{"formula": "bare Ru(0001) surface versus a methylated amorphous SiO2 surface used to model SiOCH, with 2.8 Si-CH3 and 1.4 OH per nm²", "case": "initial uptake of (benzene)(1,3-cyclohexadiene)ruthenium after the inhibitor bis(dimethylamino)dimethylsilane (100 Pa; a layer with a one-molecule gap in each cell wherever it stays, which leaves SiOCH with none), partial pressure of the precursor: 10 Pa", "xc": "transition-state theory on optB88-vdW//r2SCAN+rVV10 (no better than guessing on published processes)", "remark": "r2SCAN+rVV10 missed its lab check on sticking probabilities; first steps on ideal surfaces, not a film's selectivity; one patch of a glass that a learned potential made; the limits are for a further step that takes 1 s or no time; the slab may have a lower form; this approach missed its lab check on selectivity; uptake on Ru(0001) may be too high; uptake on SiOCH may be too low", "lower estimate of log10 of the relative uptake rate, Ru(0001) vs. SiOCH, at T = 150 °C": 7.2, "lower estimate of log10 of the relative uptake rate, Ru(0001) vs. SiOCH, at T = 250 °C": 7.1, "lower estimate of log10 of the relative uptake rate, Ru(0001) vs. SiOCH, at T = 350 °C": 6.9, "upper bound on log10 of the uptake-rate ratio, Ru(0001) to SiOCH, at 150 °C": 10.0, "upper bound on log10 of the uptake-rate ratio, Ru(0001) to SiOCH, at 250 °C": 11.8, "upper bound on log10 of the uptake-rate ratio, Ru(0001) to SiOCH, at 350 °C": 13.1}
{"formula": "fully oxygen-covered TiN(111), with the O adatoms extending the N sublattice and a third of them carrying H", "case": "O atom (bonded to C and Hf; accepting an H bond from O; one of 4 alike) of intact adsorbed Hf(OMe)4, surface coverage 1.08 nm⁻²", "xc": "r2SCAN ΔSCF on r2SCAN+rVV10 geometries", "remark": "not checked against measurements; an idealized termination; the hole is probably overscreened in this small cell", "core-level O 1s binding-energy shift (relative to O bonded to C and Hf in gaseous Hf(OMe)4, after adding the adsorbate-free surface's work function) [eV]": -0.67, "final-state (screening) part of the O 1s shift (relative to O bonded to C and Hf in gaseous Hf(OMe)4, after adding the adsorbate-free surface's work function) [eV]": -1.35}
{"formula": "interstitial H2O (molecular or as 2 OH) in amorphous InGaZnO4 quenched at 3 K/ps", "case": "at a site beside a void where it rests at charge 0 as two hydroxyls, with O bonded to Zn at 2.17 Å, In at 2.21 Å, Ga at 2.31 Å, and O bonded to Ga at 1.99 Å, In at 2.15 Å, Fermi level at the conduction band minimum, against water vapour", "xc": "DFT-HSE06", "remark": "a learned potential made the glass; not checked against measurements, and a related check on crystals missed; without dispersion; one site in one model", "energy of formation for charge state 0 [eV]": -0.80}
{"formula": "loss of H from cyclo[CH2CHCHCHCHCH](a) to yield C6H6(a) + H(a) on Rh(111)", "xc": "rev-vdW-DF2", "remark": "this method missed its lab check", "Ea from the adsorbed reactant [eV]": 0.34}
{"formula": "decomposition of surface-bound NCCN to surface-bound CCN and nitrogen adatom on Ir(111)", "xc": "rev-vdW-DF2", "remark": "not checked against measurements", "reaction energy with each species adsorbed separately [eV]": -1.13}
{"formula": "gaseous CHCl2Br", "case": "name: bromodichloromethane", "xc": "binary-encounter-Bethe (BEB) theory on Hartree-Fock orbitals with an ωB97M-V threshold", "remark": "not checked against measurements", "peak electron-impact total ionization cross section (TICS) [Å²]": 11.9, "electron energy at the peak of the ionisation cross section [eV]": 70}
{"formula": "SiO2 on Si(001) (model 3)", "case": "O atom (bonded to 2 Si at 1.62 to 1.64 Å with an angle of 131°; 3.9 Å from the defect's centre; 1.7 Å into the Si from the interface) at a regular Si-Si bond with added H (charge 0; spin moment 1 μB; 0.5 Å into the Si from the interface) in a stack", "xc": "PBEsol ΔSCF on HSE06 geometries", "remark": "atoms' shifts narrowly missed their lab check; one small model of the interface; the mean of any spin-split line; the passivant doesn't stay bonded at the defect; the named bond stays whole, and another breaks", "change in the same atom's O 1s binding energy on introducing the defect [eV]": 0.02}
{"formula": "gaseous CoCp(N2)", "case": "name: (cyclopentadienyl)(dinitrogen)cobalt", "xc": "r2SCAN-D4//ωB97X-D3(BJ)", "VIE [eV]": 7.21}